compound	symmetry	functional	result	experiment
Br6CdGeK2	R3	r²SCAN+rVV10 shifted to the HSE06 gap	zero-frequency electronic refractive index 2.07; high-frequency dielectric constant 4.27; RI at 589 nm 2.20; birefringence Δn at long wavelengths 0.024; optical birefringence at 589 nm 0.023; photon energy at which the direct absorption coefficient reaches 1 μm⁻¹ 3.10 eV	-
C16H12ClFN2	P-1	r²SCAN+rVV10 shifted to the HSE06 gap	zero-frequency electronic refractive index 1.84; high-frequency dielectric constant 3.38; RI at 589 nm 1.91; birefringence Δn at long wavelengths 0.239; optical birefringence at 589 nm 0.295; photon energy at which the direct absorption coefficient reaches 1 μm⁻¹ 2.74 eV	-
FeMgNd2O6	P2_1/c	r²SCAN+U shifted to the HSE06 gap	zero-frequency electronic refractive index 2.28; high-frequency dielectric constant 5.20; RI at 589 nm 2.72; birefringence Δn at long wavelengths 0.179; optical birefringence at 589 nm 0.648; photon energy at which the direct absorption coefficient reaches 1 μm⁻¹ 2.07 eV	-
Ca[B(OH)4]2·2H2O	P2/c	r²SCAN+rVV10 shifted to the HSE06 gap	zero-frequency electronic refractive index 1.52; high-frequency dielectric constant 2.31; RI at 589 nm 1.53; birefringence Δn at long wavelengths 0.005; optical birefringence at 589 nm 0.005; Abbe value 90	refractive index = 1.503 (hexahydroborite, at 589 nm, middle principal value)
C6H2O2Br4	P2_1/c	r²SCAN+rVV10 shifted to the HSE06 gap	zero-frequency electronic refractive index 1.90; high-frequency dielectric constant 3.62; RI at 589 nm 1.96; birefringence Δn at long wavelengths 0.143; optical birefringence at 589 nm 0.156; Abbe value 21	-
CsF4Fe	Pmma	r²SCAN+U shifted to the HSE06 gap	zero-frequency electronic refractive index 1.56; high-frequency dielectric constant 2.43; RI at 589 nm 1.58; birefringence Δn at long wavelengths 0.028; optical birefringence at 589 nm 0.031; Abbe value 44	-
C12H16O6	P-1	r²SCAN+rVV10 shifted to the HSE06 gap	zero-frequency electronic refractive index 1.57; high-frequency dielectric constant 2.47; RI at 589 nm 1.59; birefringence Δn at long wavelengths 0.106; optical birefringence at 589 nm 0.111; Abbe value 65	-
CdNa2O6Pt2	C2/m	r²SCAN shifted to the HSE06 gap	zero-frequency electronic refractive index 2.21; high-frequency dielectric constant 4.89; RI at 589 nm 2.31; birefringence Δn at long wavelengths 0.294; optical birefringence at 589 nm 0.347; Abbe value 16	-
Ac3N5O2Ta2	I4/mmm	r²SCAN shifted to the HSE06 gap	zero-frequency electronic refractive index 2.83; high-frequency dielectric constant 8.01; RI at 589 nm 2.92; birefringence Δn at long wavelengths 0.353; optical birefringence at 589 nm 0.261; photon energy at which the direct absorption coefficient reaches 1 μm⁻¹ 1.50 eV	-
AcNa3Pm2S6	C2/m	r²SCAN+rVV10 shifted to the HSE06 gap	zero-frequency electronic refractive index 2.22; high-frequency dielectric constant 4.92; RI at 589 nm 2.33; birefringence Δn at long wavelengths 0.109; optical birefringence at 589 nm 0.130; Abbe value 15	-
Cl8CsGeMn2	P-3	r²SCAN+U+rVV10 shifted to the HSE06 gap	zero-frequency electronic refractive index 1.95; high-frequency dielectric constant 3.80; RI at 589 nm 2.28; birefringence Δn at long wavelengths 0.028; optical birefringence at 589 nm 0.447; photon energy at which the direct absorption coefficient reaches 1 μm⁻¹ 1.94 eV	-
Cs3RbTl2F6	C2/m	r²SCAN shifted to the HSE06 gap	zero-frequency electronic refractive index 1.66; high-frequency dielectric constant 2.77; RI at 589 nm 1.69; birefringence Δn at long wavelengths 0.006; optical birefringence at 589 nm 0.007; Abbe value 36	-